Q: What does HSE06 give for Ag on the Si site in beta-silicon nitride (most favourable atomic arrangement for each defect charge) (remark: not checked against measurements)?
A: The relaxation volume ΔV_rel of the -2 charge state, Fermi energy at the valence band edge is 14.6 Å3 and the defect relaxation volume in charge state -2 at EF = E_CBM is 10.1 Å3.

Task: estimate the RPBE//rev-vdW-DF2 result for the reaction Ru(Me-amd)2* → Ru(Me-amd)* + Me-amd* on Ru(10-11) (Me-amd: N,N'-dimethylacetamidinate) (remark: a much lower path may exist; DFT didn't follow the whole path).
Answer: reaction barrier measured from the adsorbed reactant 1.40 eV

Task: estimate the r2SCAN+rVV10 result for a Si atom (in a molecule with no bond to the surface; bonded to 3 O and C) of intact adsorbed (3-aminopropyl)triethoxysilane on a-SiO₂ with CH₃ bonded to surface Si at 4.1 groups/nm² (θ = 0.69 nm⁻²) (remark: one small patch, and a learned potential made the glass).
Answer: shortest Si–O bond 1.63 Å, max. Si-O bond distance 1.64 Å, d_Si-C 1.85 Å and z − z(top heavy atom of the adsorbate-free surface) 1.0 Å

Q: What does r²SCAN give for an O atom (bonded to 2 In, 1 Ga and 1 Zn; 2.96 Å from the defect) at interstitial H (charge -1; as H on metal; nearest metals Zn at 1.7 Å, Zn at 1.8 Å, Zn at 2.7 Å, Zn at 3.1 Å and Zn at 3.2 Å) in amorphous multicomponent oxide with In, Ga and Zn cations in a mole ratio of 5:1:6 (remark: such values missed their lab check; a learned potential made the glass; usually not the lowest form at this charge)?
A: The ¹⁷O C_Q is -2.62 MHz and the ηQ is 0.50.

Q: What does CCSD(T)//ωB97X-D3(BJ) give for the CH₃CHI⁺ + H + 2e⁻ channel in electron ionization of gaseous C₂H₅I (parent molecule: iodoethane)?
A: The thermodynamic energy threshold E_thr at 0 K is 11.80 eV.

Q: What does CCSD(T)//ωB97X-D3(BJ) give for dissociative electron attachment to gas-phase RhF₄ yielding RhF₃⁻ + F (remark: not checked against measurements; a large triples correction; a ground state's spin is unsure)?
A: The thermodynamic energy threshold E_thr at 0 K is -0.90 eV.

Task: estimate the ωB97M-V//ωB97X-D3(BJ) result for the gas-phase dissociation Ru(EtCp)(CO)⁻ → Ru(EtCp)⁻ + CO (remark: not checked against measurements; a ground state's spin is unsure).
Answer: dissociation energy at 0 K 2.90 eV

Q: What does HSE06 on r2SCAN+rVV10 geometries give for (Mg, Ta) co-doped layered hexagonal AlN with 25% Mg and 12.5% Ta on the cation sites, layers held flat (zero stress, one Al₃₀Mg₁₂Ta₆N₄₈ special quasirandom structure (SQS)) (remark: not checked against measurements)?
A: The ΔEv relative to wurtzite (anion alignment) is 0.10 eV and the ΔCBM vs. wurtzite, anion alignment is -0.67 eV.

Task: estimate the CCSD(T)//ωB97X-D3(BJ) result for the gas-phase dissociative electron attachment e⁻ + Si(O)MeCl → SiMeCl⁻ + O (remark: not checked against measurements).
Answer: thermodynamic energy threshold E_thr at 0 K 5.28 eV

Task: estimate the RPBE ΔSCF on r2SCAN+rVV10 geometries result for a C atom (bonded to 3 H and N; one of 3 alike) of intact adsorbed NMe3 on bare Cu(111) (coverage 1.14 per nm²) (remark: its lab check passed, but had no case like this).
Answer: C 1s binding energy (referenced to the Fermi level, calibrated to one measured line) 285.70 eV

Task: estimate the BEEF-vdW on rescaled rev-vdW-DF2 geometries result for Al_Rh in the outermost atomic layer of Rh(100) (remark: the same calculation in rev-vdW-DF2 missed its lab check on pure metals).
Answer: reaction energy ΔE for host + Al(s) → Al-substituted host + Rh(s) -1.85 eV and seg. energy (ref. like site at depth 3.7 Å, negative favors this site) -0.16 eV

Q: What does r²SCAN give for the V_Ru–Cl complex in ruthenium aluminide (Pm-3m, #221) (Cl coordination: 8 Al + 3 Ru, incl. E_f of the Ru vacancy, μ_Cl from Cl₂(g), μ_Ru from elemental Ru) (remark: not checked against measurements)?
A: The energy of solution ΔE_sol (ZPE not included) is 2.90 eV and the solution energy E_sol including zero-point energy is 2.91 eV.